{"compound": "the reactant complex of the gas-phase oxidative addition MoCl4 + Si2H6 → Mo(SiH3)2Cl4", "system": "triplet", "method": "ωB97X-D3(BJ)", "Si–Si distance (breaking bond) [Å]": 2.33, "MBO of the breaking Si–Si bond": 0.92, "molybdenum–silicon distance of the shorter bond formed during the reaction [Å]": 3.19, "Mayer bond order of the shorter Mo-Si bond formed in the reaction": 0.18, "Mo–Si distance for the longer bond formed in the reaction [Å]": 4.01, "Mayer bond order of the longer Mo-Si bond formed in the reaction": 0.00}